Computed values

VRh₂Cu (Fm3̄m) by r2SCAN => E_f -0.33 eV/atom
Rh5IrZn6 (Cmmm) by r2SCAN => N_4d(EF) of Rh in states/(eV·Rh atom) 0.78, N_5d(EF) of Ir in states/(eV·Ir atom) 0.95, N_3d(EF) of Zn in states/(eV·Zn atom) 0.027